Formula; Space group; System; Theory; Remark; Result
Pb₂YSbO₆; Fm3̄m; -; GGA-PBEsol; -; median optical transition energy 5.730 eV
YPt₂Pb; P6₃/mmc; -; DFT-LDA; -; computed bandgap 0.00 eV
PbSeS; P4/mbm; -; r²SCAN; -; "unit-cell parameter a 6.323 Å; lattice constant c 7.670 Å; theoretical density 6.893 g/cc; mean nearest-neighbor separation 2.529 Å"
PtAg₃; I4/mmm; -; PET-OMAD-S (machine-learned potential); -; "C44 62.55 GPa; polycrystalline Poisson's ratio ν (Hill average) 0.364; polycrystalline P-wave velocity 3.865 km/s; polycrystalline transverse sound velocity 1.786 km/s; Debye temperature from elastic constants 237.4 K"
DyHO₂; P2₁/m; -; r²SCAN; -; net magnetization 1.25 μB/atom
PbFBr; -; two-dimensional crystal; HSE03; -; electron affinity χ 3.90 eV
WNb2S6; P-6m2; at 2 GPa; r2SCAN+D3(BJ); -; "unit-cell parameter a 3.253 Å; lattice constant c 18.20 Å; theoretical density 5.594 g/cc; mean nearest-neighbor separation 2.437 Å; shortest S–neighbor distance in the first coordination shell 2.420 Å; maximum first-shell S–neighbour separation r_max 2.454 Å"
CaAgTeF; P4/nmm; -0.5% uniaxial strain along [001]; TASK; doubtful; hole eff. mass (directional harmonic avg.) 0.607 m_0
RaN2; C2/c; -0.75% biaxial strain in the (010) plane; TPSS; -; density of states within about 0.2 eV of the Fermi energy 0.575 states/eV per atom
TiPdNi₂Ge₂; P4mm; -; r²SCAN; -; "unit-cell parameter a 3.662 Å; lattice constant c 6.211 Å; theoretical density 8.314 g/cc; mean nearest-neighbor separation 2.430 Å"
Ti₅NbC₃; P31m; -; r²SCAN; -; density of states within about 0.2 eV of the Fermi energy 0.788 states/eV per atom
NbWGe₂Si₂; C2/m; at 2.5 GPa; PET-OMAD-S (machine-learned potential); -; cell volume per atom 14.4 A^3/atom